Q: What does HSE06 give for Ca on Ga's site next to Fe on Ga's site in wurtzite GaN [P63mc] (charge 0, spin 2, about Cs symmetry, nucleus: Ga with 4 N at 1.94 to 1.97 Å, 3.16 Å from the atom with the most spin, mean of 2 alike)?
A: The quadrupole coupling eQVzz/h of ⁶⁹Ga is 7.57 MHz, the field-gradient asymmetry η is 0.69, the net spin on the atom (in its Voronoi cell) is 0.009 electrons, the net s spin on the atom (in its PAW sphere) is 0.002 electrons, the net p spin on the atom (in its PAW sphere) is 0.005 electrons and the net d spin on the atom (in its PAW sphere) is 0.003 electrons.

Q: What does HSE06 give for Ca on Ga's site next to In on Ga's site in β-Ga2O3 [C2/m] (charge +1, spin 1, on the Ga site with 6 O at a mean 2.00 Å and the Ga site with 6 O at a mean 2.00 Å, about C1 symmetry, nucleus: Ga with 6 O at 1.92 to 2.08 Å, 2.08 Å from the atom with the most spin)?
A: The quadrupole coupling eQVzz/h of ⁶⁹Ga is 18.4 MHz, the field-gradient asymmetry η is 0.67, the net spin on the atom (in its Voronoi cell) is -0.005 electrons, the net s spin on the atom (in its PAW sphere) is -0.003 electrons and the net p spin on the atom (in its PAW sphere) is -0.005 electrons.